amorphous In-Ga-Zn oxide (In:Ga:Zn = 1:2:1), Zn atom (neighbours O at 1.93, 2.05 and 2.31 Å; H at 1.60 Å; nearest metal Ga at 2.83 Å; 1.6 Å from the defect) at interstitial H (charge -1; as H on metal; nearest metals Zn at 1.6 Å, Zn at 1.8 Å, Zn at 2.9 Å, In at 3.3 Å and Ga at 3.5 Å)
functional: HSE06 ΔSCF on r2SCAN geometries
remark: not checked against measurements; a learned potential made the glass; usually not the lowest form at this charge; includes a lasting rearrangement of the glass; without the cell's charged background, about 0.2 eV higher per unit of positive charge
XPS chemical shift ΔE_b of the Zn 2p level relative to its mean in the defect-free film: 0.44 eV